amorphous InGaZnO4 with a low mass density of 5.53 g cm⁻³, O atom (bonded to 1 Ga and 2 Zn; 3.46 Å from the defect) at an O vacancy (charge 0; the missing O was bonded to 1 In, 1 Ga and 2 Zn; nearest metals Ga at 1.6 Å, Zn at 1.8 Å, In at 2.2 Å, Zn at 2.6 Å and Ga at 3.5 Å); HSE06 on r2SCAN geometries (remark: such values missed their lab check; a learned potential made the glass); quadrupole coupling C_Q of ¹⁷O: 4.72 MHz